compound	space group	case	method	remark	E_f [eV]
La2Pd5Ge2	No. 123	neutral Pd antisite on the Ge site, 36-atom cell, from the pure elements	r²SCAN+SOC	doubtful: it includes the strain energy of another functional's geometry	0.26
Sr2Pt3Ga4Sn	No. 115	neutral Pt vacancy (5-fold site), 30-atom cell, from the pure elements	r²SCAN+D3(BJ)-ATM	-	2.47
MoNi2Si2	No. 127	neutral Si antisite on the Mo site, 30-atom cell, from the pure elements	r²SCAN+rVV10	-	2.34
HfTiN2	No. 194	neutral interstitial N, 32-atom cell, from the pure elements	PET-OMat-S (machine-learned potential)	-	3.42
YTlSeTe	No. 187	neutral interstitial Se, 32-atom cell, from the pure elements	DFT (LDA)	doubtful: it includes the strain energy of another functional's geometry	-0.32
WRh7	No. 225	neutral Rh vacancy (next to 12 Rh), 32-atom cell, Rh-rich	DFT-PBEsol	doubtful	2.10
tetragonal YOCl	P4/nmm	neutral Cl vacancy, 24-atom cell, from the pure elements	DFT (r2SCAN)	-	4.48
In3PAsSb	No. 25	neutral As antisite on the P site (site 2 of 2), 24-atom cell, from the pure elements	TM	-	-0.08
Sc3In3Al2N8	No. 156	neutral interstitial Al, 32-atom cell, from the pure elements	MACE-MPA-0+D3(BJ) (machine-learned potential)	-	2.50
Hf8Ga2C3N3	No. 164	neutral H interstitial defect, 48-atom cell, from the pure elements	DFT (r2SCAN)	-	-0.06
Ru3PtAl4	No. 166	neutral Ru antisite on the Al site (8-fold site), 32-atom cell, from the pure elements	SevenNet-l3i5 (machine-learned potential)	-	2.28
Hf6CN2	No. 162	neutral N vacancy, 27-atom cell, from the pure elements	r²SCAN+SOC	-	4.50
Ca3Pd7Ag2	No. 12	neutral interstitial Ag, 36-atom cell, from the pure elements	DFT (r2SCAN)	-	1.00
Ni6InSn	No. 123	neutral In vacancy, 32-atom cell, from the pure elements	DFT-PBEsol	-	3.09
V13Pd3	Amm2	neutral V vacancy (site 1 of 7), 32-atom cell, V-rich	DFT-PBEsol	-	2.72
CuMnSeTe	No. 8	neutral interstitial Se, 32-atom cell, from the pure elements	DFT-PBEsol	-	-0.11
RbInBiH	R3m	neutral Bi-on-In antisite, 32-atom cell, from the pure elements	N12	doubtful: it includes the strain energy of another functional's geometry	0.72
HfTa5C5	No. 12	neutral Ta vacancy (site 1 of 3), 33-atom cell, from the pure elements	hybrid DFT (HSE06)	doubtful: it includes the strain energy of another functional's geometry	3.97
La5Zn3	No. 123	neutral H interstitial defect, 32-atom cell, Zn-rich	r²SCAN+SOC	doubtful: it includes the strain energy of another functional's geometry	-1.00
Ti5O	No. 15	neutral Ti vacancy (site 2 of 3), 36-atom cell, Ti-rich	SevenNet-l3i5 (machine-learned potential)	-	1.48
MoWO6	No. 99	neutral F interstitial defect, 32-atom cell, from the pure elements	DFT-PBEsol	-	0.74
K5AuBi2	No. 166	neutral Au antisite on the Bi site, 32-atom cell, from the pure elements	DFT-PBEsol	-	1.78
In6GaN7	Imm2	neutral O interstitial, 28-atom cell, from the pure elements	DFT-PBEsol	-	0.36
PuAl2	Fd-3m	neutral Al vacancy, 24-atom cell, Pu-rich	TM	doubtful: the cell isn't fully relaxed	1.19